First-principles data

N2O adsorbed on bare monoclinic HfO2(001), coverage 0.95 per nm², intact
functional: rev-vdW-DF2//r2SCAN+rVV10
remark: the surface is metastable, as it has a lower form
adsorption energy (negative if bound): -0.47 eV

RuCp2 adsorbed on Ge(111), with one H on each top Ge atom, coverage 0.80 per nm², intact
functional: HSE06-D3//r2SCAN+rVV10
remark: not checked against measurements
adsorption energy (negative if bound): -0.56 eV

NiCl2 adsorbed on Ni-terminated δ-Ni2Si(100) (axes b < a < c) precovered with 22.9 Ni per nm², 1.05 nm² cell
functional: r2SCAN+rVV10//rev-vdW-DF2
remark: the same calculation in rev-vdW-DF2 missed its lab check on clean surfaces; a bond is so stretched that an adsorbate may be little more than its pieces; may include the slab's own magnetism; an adsorbed state may be short-lived; it may split as it lands
adsorption energy (negative if bound): -4.39 eV
change in adsorption energy from the clean surface (positive if weaker): -0.70 eV

AlCl3 on the CH3CH(CH3)O-modified Al3Ti(110) slab (aluminum termination, initial CH3CH(CH3)O surface density 3.6 per nm²), 1.4 nm² cell
functional: RPBE//rev-vdW-DF2
remark: the same calculation in rev-vdW-DF2 missed its lab check on clean surfaces; the layer rearranges into a higher form than its reference, and a lower one may exist; an adsorbed state may be short-lived
adsorption energy (negative if bound): 0.10 eV
change in adsorption energy from the clean surface (positive if weaker): 1.32 eV

Rh(C2H4)2(C5H7O2) on CO-precovered Rh(211) (7.3 CO per nm²), 1.78 nm² cell, acac: acetylacetonate
functional: optB88-vdW//rev-vdW-DF2
remark: the same calculation in rev-vdW-DF2 missed its lab check on clean surfaces
adsorption energy (negative if bound): -1.84 eV

SiH2I2 on the (101) face of fluorinated anatase TiO2 with 5.2 terminal F and 5.2 bridging F per nm², coverage 0.86 per nm², intact
functional: HSE06-D3//r2SCAN+rVV10
remark: not checked against measurements; at best metastable, as a reacted form is lower in r2SCAN+rVV10
adsorption energy (negative if bound): -0.66 eV

HI on PF3-precovered Mo(110) (3.6 PF3/nm²), 1.12 nm² cell
functional: rev-vdW-DF2
remark: this method missed its lab check on clean surfaces
adsorption energy (negative if bound): -1.05 eV

SiH4/Si-terminated Mo3Si(110) with an I precoverage of 5.9 nm⁻², 1.35 nm² cell
functional: optB88-vdW//rev-vdW-DF2
remark: the same calculation in rev-vdW-DF2 missed its lab check on clean surfaces
adsorption energy (negative if bound): -0.22 eV

Si2Cl6 on clean Cu(100), coverage 0.99 per nm², intact
functional: r2SCAN+rVV10
remark: this method missed its lab check; at best metastable, as a reacted form is lower in r2SCAN+rVV10
adsorption energy (negative if bound): -0.76 eV

I adatom on CH3-precovered (4.8 per nm²), Si-terminated tetragonal WSi2(112), 1.24 nm² cell
functional: r2SCAN+rVV10//rev-vdW-DF2
remark: the same calculation in rev-vdW-DF2 missed its lab check on clean surfaces; the surface itself rearranges
adsorption energy (negative if bound): -1.77 eV
change in adsorption energy from the clean surface (positive if weaker): 1.07 eV

SiH3CH3 adsorbed on Co/Si-terminated CoSi(100) precovered with 1.3 iPr-amd per nm², 1.56 nm² cell, iPr-amd: N,N'-diisopropylacetamidinate
functional: rev-vdW-DF2
remark: this method missed its lab check on clean surfaces; it may split as it lands
adsorption energy (negative if bound): -1.13 eV

SiHCl3/Si-terminated NbSi2(10-12) with an Br precoverage of 6.5 nm⁻², 1.53 nm² cell
functional: rev-vdW-DF2
remark: this method missed its lab check on clean surfaces; the surface itself rearranges
adsorption energy (negative if bound): -0.33 eV

SiCl4 adsorbed on Si-terminated MnP-type RhSi(011) (axes b < a < c) precovered with 12.6 Si per nm², 1.58 nm² cell
functional: RPBE//rev-vdW-DF2
remark: the same calculation in rev-vdW-DF2 missed its lab check on clean surfaces; the search may have missed a lower arrangement of the layer
adsorption energy (negative if bound): 0.26 eV
change in adsorption energy from the clean surface (positive if weaker): -0.02 eV

AlI3 adsorbed on Al-terminated Al3Ta(110) precovered with 15.1 F per nm², 1.4 nm² cell
functional: r2SCAN+rVV10//rev-vdW-DF2
remark: the same calculation in rev-vdW-DF2 missed its lab check on clean surfaces; the surface itself rearranges; the layer rearranges into a lower form than its reference; it may split as it lands; the layer has a lower arrangement that the search missed; the search may have missed a lower arrangement of the layer; may include a further rebuilding of the surface
adsorption energy (negative if bound): -0.77 eV

ZnEt2 adsorbed on diamond(111), with one H on each top C atom, coverage 1.14 per nm², intact
functional: rev-vdW-DF2//r2SCAN+rVV10
remark: not checked against measurements
adsorption energy (negative if bound): -0.41 eV

atomic Cl adsorbed on Si-terminated CoSi2(111) precovered with 5.4 CH3 per nm², 1.12 nm² cell
functional: optB88-vdW//rev-vdW-DF2
remark: the same calculation in rev-vdW-DF2 missed its lab check on clean surfaces; the surface itself rearranges; the layer rearranges into a lower form than its reference
adsorption energy (negative if bound): -3.75 eV
change in adsorption energy from the clean surface (positive if weaker): -0.59 eV

Co(CO)4* on Al/Co-terminated CoAl(110) precovered with 14.3 Al*/nm², 0.91 nm² cell
functional: RPBE//rev-vdW-DF2
remark: the same calculation in rev-vdW-DF2 missed its lab check on clean surfaces
adsorption energy (negative if bound): -1.84 eV

Si3H8(ads) on (Ni,Si)-terminated NiSi(111) with CH2CHCH2(ads) already present at 1.7 nm⁻², 1.16 nm² cell
functional: rev-vdW-DF2
remark: this method missed its lab check on clean surfaces
adsorption energy (negative if bound): -0.63 eV

IrCl3 adsorbed on Si-terminated IrSi(011) (axes b < a < c) precovered with 7.6 CH3 per nm², 1.57 nm² cell
functional: optB88-vdW//rev-vdW-DF2
remark: the same calculation in rev-vdW-DF2 missed its lab check on clean surfaces; the layer rearranges into a higher form than its reference, and a lower one may exist; it may split as it lands
adsorption energy (negative if bound): -2.25 eV

CH2CCHCCH adsorbed on Sc/Si-terminated ScSi(010) (axes c < a < b)
functional: rev-vdW-DF2
remark: this method missed its lab check
adsorption energy (negative if bound): -3.63 eV
formation energy (against CH4(g) and H2(g)): 5.74 eV

WF6 adsorbed on fluorinated α-Al2O3(1-102), with 8.2 terminal F and 8.2 bridging F per nm², coverage 0.82 per nm², intact
functional: ωB97M-V//r2SCAN+rVV10
remark: not checked against measurements; the surface is metastable, as it has a lower form; a bond of the surface opens
adsorption energy (negative if bound): -0.96 eV

IrCl3 on CH3-precovered Ir(111) (7.8 CH3/nm²), 1.03 nm² cell
functional: r2SCAN+rVV10//rev-vdW-DF2
remark: the same calculation in rev-vdW-DF2 missed its lab check on clean surfaces
adsorption energy (negative if bound): -2.85 eV

HI on Ru(0001) with 1.3 dmpd nm⁻² preadsorbed, 1.59 nm² cell, dmpd: 2,4-dimethylpentadienyl
functional: r2SCAN+rVV10//rev-vdW-DF2
remark: the same calculation in rev-vdW-DF2 missed its lab check on clean surfaces; an adsorbed state may be short-lived
adsorption energy (negative if bound): -0.92 eV

SiH4 adsorbed on Si-terminated PtSi(011) (axes b < a < c) precovered with 10.1 F per nm², 1.58 nm² cell
functional: RPBE//rev-vdW-DF2
remark: the same calculation in rev-vdW-DF2 missed its lab check on clean surfaces; the surface itself rearranges; the layer rearranges into a lower form than its reference; an adsorbed state may be short-lived; it may split as it lands; the layer has a lower arrangement that the search missed; may include a further rebuilding of the surface
adsorption energy (negative if bound): 0.04 eV
change in adsorption energy from the clean surface (positive if weaker): -0.08 eV